Calculated properties

Crystal  Case  Method  Remark  net Nb growth per cycle at 100 °C [atoms/nm²]  net Si growth per cycle at 100 °C [atoms/nm²]
thermal ALD of NbSi2 on Si-terminated NbSi2(10-12) using Nb(N(CH3)2)5 followed by SiH3CH3  doses: 10 Pa for 2 s then 100 Pa for 10 s, with 5 s purges  a mean-field microkinetic model on optB88-vdW//rev-vdW-DF2 (worse than guessing on published processes)  this model missed its lab check; growth from the precursor alone may be false; the model has no sink for the precursor's carbon, so any that stays limits growth; saturation is unsure, as dense layers rebuild the surface; no growth of NbSi2, with solid Si3N4 favoured; that may be false, as this functional puts deposition too far uphill; not yet steady  0.00  0.00